Mg2Zn3S2Te3 (R3m) was studied in HSE06, where its electron effective mass m* equals 0.22 m_0.
Within LAK, GaBAsSb (Cc) is found to have an electron effective mass m* of 0.28 m_0.
SnGe2SiO8 (C2/m) was studied in MS-PBEl, where its electron effective mass m* equals 0.27 m_0.
Within GGA-PBEsol, K4SeTe (R-3m) is found to have an electron effective mass m* of 0.30 m_0.